{"compound": "CaGaGe", "space_group": "Pnma", "method": "r²SCAN", "mean interband ε2 from 800 to 2500 nm": 25}
{"compound": "Mg2NiGe2", "space_group": "C2/m", "method": "r²SCAN", "mean interband ε2 from 800 to 2500 nm": 21}
{"compound": "LaSiBi", "space_group": "Cmcm, orthorhombic", "method": "r2SCAN+rVV10", "mean interband ε2 from 800 to 2500 nm": 28}
{"compound": "Sc4Te4Se", "space_group": "C2/m, monoclinic", "method": "r2SCAN+rVV10", "mean interband ε2 from 800 to 2500 nm": 8.0}
{"compound": "Pd2Au2Zn3", "space_group": "C2/m, monoclinic", "method": "r²SCAN", "mean interband ε2 from 800 to 2500 nm": 30}
{"compound": "Sr2Au2Sb", "space_group": "Immm, orthorhombic", "method": "r2SCAN+rVV10", "mean interband ε2 from 800 to 2500 nm": 9.8}
{"compound": "SrNi4Ge6", "space_group": "I-42m, tetragonal", "method": "r²SCAN", "mean interband ε2 from 800 to 2500 nm": 36}
{"compound": "LaNiAuSi2", "space_group": "I-4m2, tetragonal", "method": "r²SCAN", "mean interband ε2 from 800 to 2500 nm": 21}
{"compound": "Sc3IrGa5", "space_group": "Amm2, orthorhombic", "method": "r²SCAN", "mean interband ε2 from 800 to 2500 nm": 28}
{"compound": "Pu5Ru3", "space_group": "I4/mcm, tetragonal", "method": "r²SCAN", "mean interband ε2 from 800 to 2500 nm": 56}
{"compound": "BaRu2Ge2", "space_group": "I4/mmm", "method": "r²SCAN", "mean interband ε2 from 800 to 2500 nm": 19}
{"compound": "CoPd6Zn", "space_group": "P4/mmm", "method": "r²SCAN", "mean interband ε2 from 800 to 2500 nm": 43}
{"compound": "AcPtSn2", "space_group": "Cmcm, orthorhombic", "method": "r²SCAN", "mean interband ε2 from 800 to 2500 nm": 26}
{"compound": "TaTcSi", "space_group": "P-62m, hexagonal", "method": "r²SCAN", "mean interband ε2 from 800 to 2500 nm": 30}
{"compound": "MoCrCo2", "space_group": "P4/mmm, tetragonal", "method": "r²SCAN", "mean interband ε2 from 800 to 2500 nm": 42}
{"compound": "Sc4Ni3Zn", "space_group": "P4/mmm, tetragonal", "method": "r²SCAN", "mean interband ε2 from 800 to 2500 nm": 16}
{"compound": "Pd9InGa2", "space_group": "P4/mmm", "method": "r²SCAN", "mean interband ε2 from 800 to 2500 nm": 27}
{"compound": "Au5Zn3", "space_group": "Immm", "method": "r²SCAN", "mean interband ε2 from 800 to 2500 nm": 27}
{"compound": "ZrCoRu2B", "space_group": "P4/mmm", "method": "r²SCAN", "mean interband ε2 from 800 to 2500 nm": 21}
{"compound": "Hf2Co", "space_group": "C2/m, monoclinic", "method": "r²SCAN", "mean interband ε2 from 800 to 2500 nm": 43}
{"compound": "Ti2TaZn", "space_group": "P4/mmm, tetragonal", "method": "r²SCAN", "mean interband ε2 from 800 to 2500 nm": 35}
{"compound": "LaRhSb", "space_group": "P6_3/mmc, hexagonal", "method": "r2SCAN+rVV10", "mean interband ε2 from 800 to 2500 nm": 24}
{"compound": "Sr2Au6ZnSn", "space_group": "C2/m, monoclinic", "method": "r²SCAN", "mean interband ε2 from 800 to 2500 nm": 41}
{"compound": "RuAl6", "space_group": "Cmcm, orthorhombic", "method": "r²SCAN", "mean interband ε2 from 800 to 2500 nm": 39}